Relaxed structures from a DFT study of these cases:
- an O vacancy with added N near the interface of amorphous HfO2 on amorphous SiO2
- an O vacancy near the interface of amorphous HfO2 on amorphous SiO2

They can include metastable forms and reference structures, such as a clean host or a free molecule. Learned potentials proposed many of the starting structures, and made any amorphous part.

A periodic cell (Hf40NO149Si35, charge +4, net moment 1 μB), relaxed in HSE06:
225
Lattice="11 0 0 0 11 0 0 0 24.3671" pbc="T T T"
Si 8.284 2.442 0.099
O 7.491 3.934 0.267
Hf 3.481 10.562 0.419
O 7.228 1.302 0.478
O 1.409 3.206 0.485
O 0.961 8.562 1.049
O 9.548 2.653 1.124
Hf 4.574 7.334 1.111
Hf 10.852 4.338 1.178
O 6.373 8.326 1.224
Hf 7.317 10.372 1.176
O 8.946 8.927 1.369
O 8.586 6.367 1.519
Hf 10.769 10.374 1.559
O 1.743 0.099 1.736
O 8.98 0.257 2.011
Hf 2.446 2.139 2.041
O 3.875 9.268 2.016
O 4.117 0.773 2.076
Hf 7.471 4.983 2.439
O 5.551 5.642 2.43
O 0.415 5.853 2.356
O 3.142 6.735 2.458
O 4.025 3.31 2.687
O 7.219 2.966 2.881
O 6.363 10.905 2.906
Hf 5.555 1.857 3.021
O 0.927 3.247 3.023
O 9.449 4.284 2.981
Hf 9.047 7.691 3.09
Hf 9.169 2.058 3.181
Hf 1.369 7.444 3.219
O 10.759 9.05 3.284
O 10.842 0.778 3.466
Hf 3.181 10.333 3.521
Hf 3.931 5.225 3.616
O 2.56 1.252 3.988
O 7.685 6.36 3.978
O 8.204 9.141 4.15
Hf 0.032 4.763 4.337
O 8.329 0.711 4.482
O 1.984 5.852 4.536
O 10.477 6.884 4.475
O 2.387 8.728 4.457
Hf 9.846 10.373 4.687
O 5.549 1.52 4.922
O 4.556 10.129 4.902
Hf 6.634 10.342 4.872
O 10.007 2.776 4.994
Hf 1.01 1.867 5.064
O 4.668 6.461 5.099
O 4.005 3.954 5.343
O 6.18 8.43 5.606
O 1.279 3.774 5.654
Hf 6.648 6.3 5.756
O 0.294 0.175 5.907
O 7.384 4.412 5.887
Hf 4.146 8.417 6.073
O 10.039 5.082 6.175
O 10.002 9.091 6.304
Hf 4.399 2.249 6.494
Hf 2.649 5.035 6.518
Hf 10.076 7.075 6.599
O 2.392 1.643 6.689
Hf 8.9 3.454 6.663
N 8.02 0.09 6.829
O 7.966 1.462 6.973
O 8.085 6.937 7.021
O 0.922 7.676 7.05
O 2.728 9.763 7.235
O 3.342 6.843 7.316
Hf 0.746 9.754 7.338
O 5.003 0.51 7.498
O 5.829 2.936 7.78
O 3.37 3.638 7.931
O 5.033 8.796 7.87
O 10.833 2.959 7.97
O 1.281 5.282 8.012
O 5.857 5.873 8.035
O 8.151 10.559 8.013
Hf 1.635 2.104 8.522
O 0.395 0.364 8.609
O 8.684 4.23 8.593
Hf 6.563 1.162 8.658
Hf 1.875 7.142 8.797
Hf 7.773 6.119 8.898
O 9.865 6.537 8.892
Hf 3.942 10.298 8.921
Hf 10.757 4.556 9.222
Hf 4.977 4.116 9.294
Hf 4.94 7.391 9.288
O 0.513 8.758 9.251
O 3.185 1.171 9.466
O 3.193 8.474 9.575
O 8.367 1.611 9.682
O 6.968 7.727 9.712
Hf 9.737 0.132 9.802
O 3.663 5.849 9.844
O 5.915 10.54 9.755
O 5.864 2.34 10.195
O 1.274 3.394 10.221
O 6.712 4.86 10.237
O 0.98 6.159 10.448
O 9.07 9.331 10.479
Hf 10.472 7.759 10.714
Hf 7.904 3.278 10.751
O 3.865 3.632 10.992
O 9.835 3.804 10.978
Hf 7.02 9.345 11.056
O 10.677 0.892 11.225
O 5.093 8.293 11.224
O 3.773 10.534 11.288
Hf 4.111 1.608 11.423
Hf 2.523 5.046 11.505
O 9.032 6.633 11.625
O 7.579 0.03 11.917
Hf 0.232 2.605 11.984
Si 4.216 9.28 12.202
O 2.317 1.874 12.352
O 0.434 8.011 12.377
O 7.763 2.574 12.524
O 5.456 1.409 12.809
O 7.358 8.145 12.82
O 1.079 4.32 12.936
O 3.498 5.928 12.937
Si 7.06 1.171 12.96
Si 8.51 6.989 13.11
O 3.096 8.681 13.176
O 5.473 9.715 13.197
O 0.336 1.871 13.824
Si 1.877 1.433 13.902
O 7.802 5.817 13.942
Si 0.171 7.683 13.947
O 2.131 10.88 14.043
O 9.556 7.763 14.061
Si 6.311 8.604 14.052
O 9.727 4.212 14.222
Si 4.35 6.074 14.31
O 5.44 7.301 14.297
O 7.581 0.779 14.425
Si 0.305 4.639 14.402
O 5.07 4.642 14.542
O 0.567 6.217 14.459
Si 2.425 9.384 14.497
O 2.828 2.238 14.896
O 1.014 8.702 14.852
Si 8.449 4.819 15.067
O 7.249 9.26 15.166
O 7.25 3.902 15.677
O 3.506 6.4 15.66
O 3.46 9.355 15.732
Si 7.701 10.777 15.667
O 0.771 3.958 15.765
Si 5.632 4.007 15.937
O 4.954 2.579 16.301
O 9.148 5.6 16.297
Si 3.415 2.089 16.406
O 9.148 10.907 16.395
O 6.562 0.154 16.72
O 3.11 0.597 16.906
O 0.269 1.509 16.857
Si 0.887 3.021 17.082
O 5.14 5.001 17.135
Si 4.21 6.341 17.133
Si 3.373 10.047 17.211
O 2.479 2.992 17.373
O 5.25 7.554 17.431
Si 10.009 0.71 17.527
Si 8.885 5.827 17.881
O 7.603 6.734 18.033
O 2.342 9.154 18.076
O 4.663 10.074 18.144
Si 6.181 10.534 18.142
O 9.126 1.867 18.262
O 0.091 3.63 18.349
O 3.065 6.542 18.257
Si 6.438 7.675 18.53
O 7.006 9.195 18.541
O 8.583 4.406 18.585
O 10.134 6.532 18.6
O 10.449 10.695 18.726
Si 9.633 3.247 18.943
Si 2.571 7.878 19.06
O 6.446 0.688 19.204
O 1.194 7.583 19.781
Si 10.657 7.225 19.948
O 5.969 7.195 20.013
Si 9.987 10.21 20.206
O 3.603 8.232 20.269
O 9.847 8.601 20.255
Si 7.171 0.662 20.617
O 9.703 3.133 20.567
O 8.595 10.91 20.624
O 7.285 2.202 21.051
Si 4.774 7.471 21.065
O 10.575 6.194 21.217
O 0.067 10.66 21.356
Si 8.497 3.078 21.617
O 6.181 10.898 21.637
O 4.199 6.097 21.718
O 7.903 4.52 22.079
O 5.38 8.445 22.25
O 1.251 1.629 22.639
Si 0.589 0.138 22.781
O 2.857 3.896 22.751
Si 10.763 6.488 22.788
Si 6.079 9.803 22.77
Si 4.054 5.025 22.929
O 8.955 2.368 23.013
O 5.412 4.112 22.962
O 1.17 7.318 23.01
O 9.594 7.48 23.235
Si 6.853 4.726 23.282
O 1.806 10.06 23.322
Si 2.194 2.631 23.489
O 7.514 9.509 23.51
O 10.735 5.207 23.801
O 6.731 6.246 23.75
O 10.599 0.001 24.044
Si 1.712 8.466 23.956
O 5.308 10.452 24.066
O 3.313 8.44 24.198
O 3.951 5.826 24.321
Hf 8.014 7.654 24.301
O 3.178 1.647 24.352

A periodic cell (Hf40NO149Si35, charge +3), relaxed in HSE06:
225
Lattice="11 0 0 0 11 0 0 0 24.3671" pbc="T T T"
Si 8.137 2.508 0.172
O 7.416 4.028 0.282
Hf 3.447 10.582 0.434
O 1.386 3.224 0.488
O 7.023 1.449 0.683
O 9.464 2.74 1.105
Hf 4.552 7.366 1.147
O 0.946 8.58 1.093
Hf 10.836 4.364 1.194
O 6.354 8.357 1.23
Hf 7.265 10.413 1.201
O 8.909 8.997 1.419
O 8.589 6.443 1.558
Hf 10.725 10.419 1.647
O 1.719 0.131 1.743
O 8.936 0.362 1.924
Hf 2.449 2.164 2.044
O 3.86 9.29 2.025
O 4.099 0.789 2.066
O 5.546 5.707 2.433
O 0.468 5.846 2.355
Hf 7.477 5.066 2.497
O 3.132 6.765 2.483
O 4.042 3.328 2.659
Hf 5.617 1.86 2.912
O 7.218 3.077 2.919
O 6.32 10.872 2.915
O 0.906 3.233 3.021
O 9.465 4.338 2.992
Hf 9.156 2.107 3.171
Hf 1.331 7.482 3.235
Hf 9.031 7.795 3.153
O 10.729 9.087 3.333
O 10.766 0.769 3.499
Hf 3.179 10.357 3.538
Hf 3.933 5.239 3.613
O 2.538 1.268 3.973
O 7.683 6.432 4.017
O 8.182 9.223 4.223
Hf 0.055 4.776 4.344
O 8.22 0.822 4.396
O 10.489 6.892 4.47
O 2.38 8.745 4.461
O 1.992 5.86 4.552
O 5.521 1.538 4.833
O 4.522 10.143 4.934
Hf 9.719 10.497 4.877
O 10.023 2.791 4.987
Hf 6.584 10.417 4.952
Hf 1.008 1.875 5.066
O 4.668 6.463 5.109
O 4.018 3.959 5.326
O 6.169 8.452 5.618
O 1.304 3.77 5.652
Hf 6.648 6.326 5.792
O 0.342 0.176 5.927
O 7.386 4.446 5.852
Hf 4.152 8.407 6.075
O 10.073 5.08 6.178
O 10.06 9.056 6.323
Hf 4.437 2.241 6.446
Hf 2.676 5.034 6.512
N 8.203 0.08 6.647
Hf 8.878 3.445 6.635
Hf 10.107 7.059 6.617
O 2.438 1.638 6.662
O 8.084 1.523 6.877
O 8.111 6.935 7.042
O 0.973 7.63 7.051
O 2.791 9.736 7.223
O 3.384 6.821 7.344
Hf 0.807 9.717 7.308
O 5.075 0.46 7.404
O 5.886 2.897 7.721
O 3.421 3.625 7.909
O 5.073 8.748 7.875
O 10.893 2.919 7.972
O 1.322 5.255 8.024
O 5.886 5.834 8.03
O 8.328 10.601 7.963
Hf 6.698 1.073 8.506
Hf 1.696 2.078 8.498
O 0.519 0.322 8.578
O 8.713 4.189 8.574
Hf 1.912 7.116 8.814
Hf 7.803 6.073 8.899
O 9.891 6.499 8.902
Hf 4.02 10.277 8.894
Hf 10.79 4.513 9.203
O 0.529 8.732 9.237
Hf 5.035 4.053 9.25
Hf 4.961 7.354 9.297
O 3.269 1.155 9.423
O 3.228 8.469 9.575
Hf 9.787 0.072 9.659
O 8.409 1.55 9.667
O 6.99 7.664 9.723
O 6.003 10.5 9.682
O 3.678 5.827 9.851
O 5.923 2.271 10.117
O 1.325 3.382 10.219
O 6.749 4.804 10.224
O 1.007 6.135 10.456
O 9.104 9.316 10.454
Hf 7.924 3.2 10.719
Hf 10.488 7.728 10.702
O 3.927 3.606 10.964
O 9.857 3.765 10.953
Hf 7.074 9.329 11.005
O 10.7 0.882 11.114
O 5.139 8.294 11.225
O 3.845 10.527 11.262
Hf 4.179 1.595 11.38
Hf 2.546 4.995 11.481
O 9.038 6.632 11.639
Hf 0.256 2.552 11.928
O 7.541 10.969 11.97
Si 4.243 9.271 12.194
O 2.365 1.853 12.317
O 0.437 7.982 12.371
O 7.804 2.528 12.511
O 5.475 1.426 12.818
O 7.352 8.143 12.823
O 1.073 4.282 12.934
O 3.503 5.889 12.93
Si 7.071 1.151 12.976
Si 8.507 6.992 13.118
O 3.085 8.656 13.12
O 5.422 9.704 13.268
O 0.358 1.819 13.774
Si 1.907 1.411 13.856
Si 0.173 7.654 13.937
O 7.809 5.823 13.968
O 2.169 10.861 14.016
O 9.561 7.761 14.067
Si 6.303 8.59 14.055
O 9.713 4.191 14.245
Si 4.35 6.048 14.301
O 5.444 7.271 14.299
Si 0.299 4.604 14.39
O 7.584 0.778 14.453
O 5.068 4.617 14.545
O 0.554 6.186 14.458
Si 2.436 9.356 14.453
O 1.028 8.679 14.828
O 2.823 2.228 14.878
Si 8.445 4.811 15.086
O 7.248 9.239 15.174
O 7.241 3.894 15.694
O 3.499 6.374 15.65
O 3.461 9.317 15.699
Si 7.69 10.755 15.678
O 0.75 3.933 15.773
Si 5.621 3.985 15.941
O 4.943 2.553 16.299
O 9.133 5.577 16.335
Si 3.401 2.065 16.385
O 9.126 10.887 16.432
O 6.543 0.128 16.724
O 3.099 0.567 16.872
O 0.242 1.491 16.868
Si 0.871 2.998 17.091
O 5.11 4.968 17.142
Si 4.189 6.314 17.129
Si 3.353 10.015 17.171
O 2.467 2.956 17.366
O 5.239 7.515 17.434
Si 9.992 0.695 17.555
Si 8.874 5.802 17.918
O 2.307 9.135 18.032
O 7.574 6.683 18.08
O 4.635 10.025 18.114
Si 6.149 10.492 18.135
O 3.037 6.531 18.246
O 9.118 1.853 18.306
O 0.098 3.59 18.387
Si 6.413 7.642 18.546
O 6.983 9.162 18.539
O 8.604 4.388 18.646
O 10.111 6.54 18.625
O 10.445 10.691 18.757
Si 9.643 3.219 19.005
Si 2.544 7.876 19.038
O 6.377 0.642 19.208
O 1.173 7.592 19.776
O 5.931 7.19 20.032
Si 10.637 7.24 19.968
O 3.579 8.257 20.236
Si 9.96 10.222 20.237
O 9.826 8.613 20.279
Si 7.133 0.681 20.602
O 9.695 3.093 20.636
O 8.554 10.92 20.615
O 7.248 2.245 20.944
Si 4.732 7.509 21.07
O 10.56 6.219 21.243
O 0.018 10.68 21.4
Si 8.435 3.062 21.637
O 4.129 6.157 21.739
O 6.169 10.972 21.683
O 7.899 4.528 22.086
O 5.339 8.513 22.225
O 1.222 1.646 22.653
Si 0.558 0.153 22.826
O 2.837 3.924 22.764
Si 10.74 6.521 22.815
Si 6.057 9.844 22.786
O 5.398 4.181 22.919
Si 4.024 5.067 22.941
O 1.153 7.337 23.043
O 8.715 2.292 23.054
Si 6.834 4.797 23.266
O 9.588 7.534 23.257
O 1.781 10.072 23.34
Si 2.17 2.652 23.497
O 7.492 9.55 23.523
O 6.742 6.33 23.683
O 10.696 5.233 23.813
Si 1.685 8.486 23.997
O 10.59 0.018 24.094
O 5.288 10.482 24.087
O 3.29 8.46 24.215
O 3.164 1.668 24.343
O 3.949 5.85 24.341
Hf 8.012 7.701 24.341

A periodic cell (Hf40NO149Si35, charge +3, net moment 2 μB), relaxed in HSE06:
225
Lattice="11 0 0 0 11 0 0 0 24.3671" pbc="T T T"
O 7.189 3.917 0.15
Hf 3.375 10.769 0.117
Si 8.027 2.521 0.175
Hf 8.007 7.496 0.188
O 1.415 3.146 0.488
O 6.958 1.458 0.851
Hf 4.397 7.578 0.857
O 1.032 8.552 0.866
O 9.382 2.867 1.069
Hf 10.914 4.387 1.128
O 6.253 8.197 1.225
O 1.678 0.208 1.255
Hf 7.211 10.235 1.328
O 8.97 8.985 1.364
Hf 10.719 10.527 1.475
O 3.943 1.016 1.806
O 3.613 9.338 1.772
O 8.896 0.347 1.97
O 8.569 6.457 1.972
Hf 2.165 2.004 2.113
O 0.796 5.806 2.239
O 3.456 6.791 2.458
Hf 5.616 2.121 2.586
O 4.122 3.492 2.638
O 5.823 10.995 2.734
O 0.121 1.276 2.827
Hf 1.431 7.728 2.889
O 7.388 3.084 2.97
O 10.954 9.169 2.998
Hf 9.233 2.008 3.108
O 9.836 4.187 3.161
Hf 7.937 5.072 3.331
Hf 9.12 8.225 3.299
O 1.362 3.382 3.352
O 7.439 9.313 3.365
Hf 3.651 10.414 3.391
Hf 4.061 5.256 3.691
O 6.026 5.432 3.671
O 2.539 0.997 3.942
O 10.824 7.031 4.225
Hf 0.449 4.99 4.289
O 2.531 8.848 4.269
O 8.204 0.744 4.42
O 5.404 1.579 4.612
O 8.169 6.751 4.601
Hf 6.565 10.611 4.567
O 2.286 5.932 4.702
O 4.745 9.858 4.977
Hf 1.14 1.893 5.065
O 10.062 2.262 5.167
O 4.896 6.91 5.349
O 9.412 9.103 5.296
O 4.214 4.18 5.51
O 7.66 4.325 5.537
O 1.309 3.803 5.779
O 0.373 0.13 5.881
O 10.177 5.212 5.944
Hf 6.599 6.006 5.921
Hf 9.353 0.189 6.013
Hf 3.747 8.407 6.038
Hf 9.826 7.249 6.106
Hf 4.503 2.272 6.357
O 6.981 9.167 6.382
O 2.512 1.696 6.617
Hf 2.649 5.029 6.642
Hf 9.165 3.479 6.66
N 7.316 10.28 6.746
O 8.29 1.657 7.052
O 8.102 6.76 7.134
O 0.481 7.9 7.094
O 3.1 6.904 7.334
O 2.705 9.809 7.288
O 5.01 0.559 7.399
Hf 0.727 9.918 7.48
O 5.927 2.936 7.641
O 4.958 8.698 7.724
O 9.714 10.334 7.824
O 10.958 2.993 7.968
O 3.429 3.63 7.984
O 5.871 5.746 8.013
O 1.238 5.372 8.09
Hf 6.734 1.133 8.382
Hf 1.823 2.185 8.549
O 8.777 4.194 8.527
O 0.822 0.454 8.82
Hf 1.694 7.264 8.82
Hf 4.062 10.308 8.863
Hf 7.857 6.052 9.033
Hf 4.914 7.364 9.241
Hf 5.081 4.042 9.282
Hf 10.798 4.544 9.3
O 9.837 6.423 9.307
O 3.386 1.22 9.432
O 3.191 8.461 9.539
O 0.469 8.848 9.464
O 6.095 10.442 9.526
O 8.441 1.28 9.668
O 6.928 7.657 9.699
Hf 9.966 10.933 9.816
O 3.807 5.781 9.878
O 5.99 2.229 10.048
O 6.838 4.697 10.24
O 1.357 3.426 10.267
O 1.099 6.219 10.535
O 9.061 9.276 10.617
Hf 7.951 3.021 10.694
Hf 10.433 7.699 10.893
O 3.968 3.6 10.998
O 9.845 3.689 10.965
Hf 7.032 9.328 11.019
O 5.105 8.295 11.202
O 3.884 10.528 11.2
O 10.753 0.856 11.288
Hf 4.136 1.605 11.406
Hf 2.597 5.035 11.509
O 8.984 6.646 11.839
Hf 0.274 2.576 11.99
O 7.384 10.949 12.035
Si 4.19 9.261 12.165
O 2.352 1.847 12.355
O 7.782 2.486 12.513
O 0.382 7.938 12.548
O 5.409 1.486 12.858
O 7.295 8.187 12.93
Si 6.986 1.16 13.029
O 1.076 4.327 12.974
O 3.52 5.882 12.992
O 2.978 8.673 13.038
Si 8.433 7.035 13.294
O 5.303 9.703 13.294
O 0.361 1.894 13.848
Si 1.887 1.409 13.901
O 2.053 10.843 14.004
O 7.754 5.839 14.115
Si 0.099 7.635 14.107
Si 6.201 8.637 14.119
O 9.695 4.175 14.265
O 9.491 7.792 14.255
Si 0.284 4.585 14.445
Si 4.354 6.023 14.376
O 5.387 7.29 14.359
Si 2.368 9.34 14.41
O 7.46 0.828 14.519
O 5.094 4.601 14.602
O 0.489 6.167 14.6
O 2.852 2.177 14.904
O 1.007 8.665 14.932
Si 8.438 4.771 15.144
O 7.092 9.327 15.261
O 3.447 9.304 15.604
O 7.252 3.828 15.744
O 3.499 6.304 15.73
Si 7.665 10.809 15.736
O 0.752 3.906 15.819
Si 5.634 3.925 15.986
O 4.969 2.479 16.306
O 9.182 10.907 16.304
Si 3.424 2.015 16.414
O 9.155 5.502 16.388
O 6.722 0.244 16.95
O 3.109 0.52 16.899
O 0.29 1.46 16.856
Si 0.903 2.962 17.126
Si 3.35 9.951 17.093
O 5.099 4.861 17.211
Si 4.222 6.237 17.194
O 2.502 2.924 17.386
O 5.335 7.39 17.42
Si 10.011 0.668 17.485
O 4.706 9.854 17.893
Si 8.941 5.745 17.969
O 2.315 9.089 17.983
O 7.658 6.631 18.191
Si 6.148 10.42 18.191
O 9.154 1.811 18.279
O 3.102 6.518 18.327
O 0.15 3.508 18.454
O 10.216 6.506 18.579
Si 6.459 7.579 18.568
O 7.016 9.101 18.551
O 10.411 10.592 18.634
O 8.678 4.345 18.716
Si 9.682 3.141 19.051
Si 2.575 7.888 19.051
O 6.061 0.425 19.422
O 1.216 7.587 19.814
Si 10.673 7.218 19.941
O 5.916 7.159 20.039
Si 9.9 10.189 20.119
O 3.621 8.373 20.204
O 9.844 8.58 20.246
O 8.458 10.83 20.442
Si 7.067 0.611 20.64
O 9.691 2.979 20.679
O 7.236 2.192 20.832
Si 4.73 7.566 21.055
O 10.493 6.183 21.193
O 10.917 10.794 21.235
Si 8.381 2.981 21.63
O 4.002 6.266 21.693
O 6.332 0.013 21.939
O 7.839 4.454 22.028
O 5.404 8.526 22.21
O 0.982 1.779 22.605
Si 0.403 0.245 22.683
O 2.66 4.059 22.699
O 5.271 4.245 22.746
Si 10.69 6.506 22.755
O 1.061 7.407 22.835
Si 3.913 5.131 22.85
Si 6.152 9.775 22.903
O 8.576 2.188 23.055
O 1.658 10.165 23.104
Si 6.735 4.754 23.178
O 9.494 7.374 23.332
Si 2.109 2.685 23.351
O 6.736 6.283 23.635
Si 1.644 8.581 23.723
O 7.525 9.391 23.692
O 3.255 1.64 23.759
O 10.78 5.216 23.771
O 3.261 8.597 23.839
O 10.417 10.994 23.915
O 5.346 10.359 24.216
O 3.891 5.896 24.271

A periodic cell (Hf40NO149Si35, charge +2, net moment 1 μB), relaxed in HSE06:
225
Lattice="11 0 0 0 11 0 0 0 24.3671" pbc="T T T"
O 7.216 3.916 0.135
Hf 3.393 10.786 0.123
Si 8.049 2.518 0.183
Hf 8.025 7.506 0.192
O 1.466 3.155 0.471
O 6.988 1.458 0.874
Hf 4.398 7.589 0.878
O 1.04 8.606 0.851
O 9.412 2.874 1.059
O 1.694 0.276 1.223
Hf 10.966 4.385 1.162
O 6.255 8.185 1.21
O 9.01 8.99 1.347
Hf 7.234 10.246 1.363
Hf 10.759 10.544 1.461
O 3.983 1.021 1.793
O 3.592 9.344 1.792
O 8.944 0.355 1.938
O 8.568 6.472 1.971
Hf 2.228 2.049 2.116
O 0.798 5.862 2.23
O 3.463 6.789 2.469
Hf 5.649 2.089 2.652
O 4.119 3.462 2.655
O 5.836 10.973 2.773
O 0.152 1.301 2.866
Hf 1.464 7.772 2.908
O 7.401 3.107 2.966
O 10.992 9.204 2.995
Hf 9.244 2.018 3.093
O 9.842 4.221 3.146
O 1.36 3.456 3.273
Hf 7.933 5.09 3.334
Hf 9.161 8.231 3.277
O 7.473 9.278 3.317
Hf 3.709 10.45 3.398
Hf 4.057 5.241 3.7
O 6.016 5.439 3.658
O 2.566 1.03 3.932
O 10.841 7.071 4.227
O 8.206 0.756 4.345
Hf 0.449 5.036 4.277
O 2.547 8.873 4.289
O 5.384 1.589 4.643
O 8.171 6.767 4.598
O 2.289 5.951 4.707
Hf 6.643 10.488 4.658
Hf 1.111 1.896 5.02
O 4.745 9.879 4.997
O 10.042 2.306 5.144
O 9.389 9.122 5.267
O 4.896 6.916 5.351
O 4.193 4.181 5.517
O 7.658 4.356 5.53
O 1.298 3.809 5.735
O 0.326 0.155 5.819
O 10.182 5.257 5.93
Hf 6.598 6.032 5.928
Hf 9.272 0.267 6.008
Hf 9.786 7.295 6.098
Hf 3.764 8.421 6.051
Hf 4.479 2.252 6.359
O 6.952 9.28 6.384
O 2.466 1.693 6.602
Hf 9.184 3.534 6.642
Hf 2.629 5.03 6.645
N 7.265 10.5 6.717
O 8.327 1.738 7.067
O 8.094 6.772 7.147
O 0.448 7.921 7.087
O 3.082 6.904 7.332
O 2.675 9.771 7.313
Hf 0.695 9.95 7.384
O 4.911 0.554 7.454
O 5.919 2.889 7.631
O 4.931 8.688 7.754
O 9.706 10.323 7.79
O 10.968 3.022 7.96
O 3.408 3.62 7.983
O 5.867 5.73 8.008
O 1.214 5.396 8.083
Hf 6.745 1.03 8.302
Hf 1.806 2.176 8.532
O 8.787 4.206 8.517
O 0.805 0.445 8.76
Hf 1.654 7.304 8.791
Hf 4.024 10.299 8.891
Hf 7.837 6.03 9.032
Hf 5.083 3.994 9.273
Hf 10.791 4.553 9.307
O 9.811 6.42 9.336
Hf 4.891 7.348 9.253
O 3.328 1.207 9.467
O 0.419 8.871 9.476
O 6.057 10.406 9.545
O 8.415 1.195 9.646
O 3.163 8.433 9.569
O 6.901 7.613 9.738
Hf 9.982 10.861 9.778
O 3.818 5.749 9.885
O 5.955 2.184 10.053
O 6.84 4.643 10.219
O 1.353 3.441 10.269
O 1.093 6.235 10.523
Hf 7.936 2.944 10.649
O 9.037 9.247 10.626
O 9.825 3.649 10.943
Hf 10.422 7.688 10.907
O 3.96 3.584 11.003
Hf 7.012 9.315 11.007
O 10.756 0.845 11.231
O 5.086 8.281 11.228
O 3.863 10.517 11.225
Hf 4.149 1.596 11.399
Hf 2.593 5.028 11.481
O 8.994 6.631 11.886
Hf 0.269 2.554 11.959
O 7.353 10.914 12.063
Si 4.172 9.25 12.182
O 2.349 1.832 12.351
O 7.781 2.452 12.486
O 0.369 7.951 12.567
O 5.399 1.482 12.884
O 7.281 8.179 12.947
Si 6.973 1.147 13.032
O 1.047 4.316 12.96
O 3.501 5.864 12.994
O 2.959 8.657 13.055
Si 8.426 7.041 13.324
O 5.269 9.696 13.325
O 0.344 1.877 13.826
Si 1.87 1.395 13.885
O 2.023 10.829 14.019
Si 0.086 7.631 14.119
Si 6.184 8.63 14.127
O 7.745 5.855 14.163
O 9.67 4.163 14.271
O 9.481 7.805 14.287
Si 0.263 4.57 14.424
Si 4.336 6.014 14.372
O 5.369 7.28 14.369
Si 2.352 9.329 14.422
O 7.46 0.832 14.527
O 5.083 4.595 14.606
O 0.461 6.152 14.595
O 2.832 2.157 14.902
O 1.003 8.642 14.961
Si 8.43 4.765 15.162
O 7.071 9.326 15.273
O 3.435 9.302 15.616
O 3.487 6.293 15.735
Si 7.654 10.805 15.737
O 7.24 3.823 15.759
O 0.739 3.891 15.8
Si 5.622 3.919 15.988
O 4.953 2.474 16.304
O 9.173 10.892 16.306
Si 3.409 2.008 16.408
O 9.164 5.47 16.415
O 3.105 0.519 16.917
O 0.281 1.448 16.85
O 6.721 0.25 16.957
Si 0.889 2.955 17.108
Si 3.348 9.949 17.102
O 5.089 4.853 17.216
Si 4.218 6.232 17.193
O 2.487 2.921 17.376
O 5.335 7.382 17.416
Si 10.005 0.655 17.483
O 4.709 9.849 17.894
Si 8.941 5.728 17.99
O 2.316 9.09 17.998
O 7.654 6.615 18.19
Si 6.152 10.414 18.193
O 9.15 1.799 18.279
O 3.106 6.518 18.332
O 0.138 3.503 18.437
O 7.024 9.093 18.534
O 10.209 6.494 18.608
Si 6.462 7.573 18.563
O 10.409 10.579 18.63
O 8.672 4.332 18.745
Si 9.682 3.125 19.055
Si 2.582 7.886 19.062
O 6.068 0.403 19.436
O 1.224 7.575 19.82
O 5.923 7.168 20.037
Si 10.683 7.206 19.965
Si 9.914 10.184 20.124
O 3.63 8.377 20.209
O 9.862 8.576 20.262
O 8.466 10.812 20.448
Si 7.079 0.599 20.651
O 9.713 2.949 20.68
O 7.258 2.18 20.821
Si 4.745 7.578 21.063
O 10.517 6.173 21.217
O 10.94 10.809 21.218
Si 8.402 2.961 21.633
O 4.02 6.278 21.697
O 6.346 0.022 21.957
O 7.871 4.44 22.012
O 5.422 8.543 22.206
O 1.016 1.79 22.587
Si 0.434 0.257 22.669
O 2.697 4.066 22.688
O 5.304 4.257 22.728
Si 10.719 6.502 22.782
O 1.088 7.411 22.842
Si 3.946 5.138 22.853
Si 6.168 9.782 22.923
O 8.584 2.17 23.057
O 1.689 10.176 23.076
Si 6.772 4.755 23.165
Si 2.147 2.688 23.339
O 9.521 7.375 23.342
O 6.786 6.287 23.599
O 3.299 1.64 23.719
Si 1.662 8.602 23.716
O 7.541 9.399 23.701
O 10.817 5.217 23.795
O 3.279 8.606 23.844
O 10.446 0 23.893
O 5.359 10.362 24.231
O 3.93 5.9 24.274
